{"compound": "the gas-phase dissociation SeH(hmds)⁻ → SeH⁻ + hmds", "system": "hmds: bis(trimethylsilyl)amido", "method": "ωB97M-V//ωB97X-D3(BJ)", "remark": "not checked against measurements", "0 K dissociation energy [eV]": 1.26}